The recoil ejection of MgF3 from the surface of fluorinated MgO(111), with 13.1 bridging F per nm² (Mg at z_top − 0.96 Å (z_top = highest atom), MgF3 kicked as one unit along the outward normal with its shared ligands, bonded to the surface via 3 Mg-O and 6 F-Mg, A = 0.91 nm², T = 0 K, 19.11 eV recoil, single trajectory) was studied in r²SCAN molecular dynamics, where its mag. moment on the MgF3 (atomic spheres, 74.6 fs) equals 0.00 μ_B.